At the r²SCAN+rVV10 level, cubic zinc-blende ZnO with 58.3% of the cations substituted by Mg (σ = 0, single SQS configuration, Mg₂₈Zn₂₀O₄₈) (remark: not checked against measurements) shows an energy above the wurtzite phase of 40.7 meV per formula unit.
According to HSE06 on r²SCAN+rVV10 geometries, scandium-doped GaN, hexagonal BN-like polymorph with planarity enforced, 29.2% cation-site doping (σ = 0, single SQS configuration, Ga₃₄Sc₁₄N₄₈) (remark: not checked against measurements) has an energy above the wurtzite phase of 243.9 meV per formula unit.
According to r²SCAN, rs-ZnO with 50 cation% Mg (σ = 0, single SQS configuration, Zn₂₄Mg₂₄O₄₈) (remark: the same calculation in r2SCAN+rVV10 missed its lab check) has an energy above the wurtzite phase of -13.5 meV per formula unit.
At the HSE06 on r²SCAN+rVV10 geometries level, sphalerite-structure GaN:(Zn,Hf) with 25 at.% Zn and 25 at.% Hf relative to all cations (σ = 0, single SQS configuration, Ga₂₄Zn₁₂Hf₁₂N₄₈) (remark: not checked against measurements) shows an energy above the wurtzite phase of 37.5 meV per formula unit.